First-principles data

- WLi2S3 [R-3c, no. 167]: DFT-r2SCAN N(E) within ~0.4 eV of E_F 0.521 states/eV per atom
- AgCo3TaNb [R3m, no. 160]: r2SCAN+rVV10 N(E) within ~0.4 eV of E_F 1.334 states/eV per atom
- Au3Pt [R-3m, no. 166]: OFR2 N(E) within ~0.4 eV of E_F 0.394 states/eV per atom
- anti-CdI2-type Ta2C: HSEsol N(E) within ~0.4 eV of E_F 0.199 states/eV per atom, modulus of rigidity (Hill average) 158.9 GPa, E_VRH 403.2 GPa, elastic tensor component C11 525.7 GPa, elastic tensor component C12 192.0 GPa, elastic tensor component C13 154.6 GPa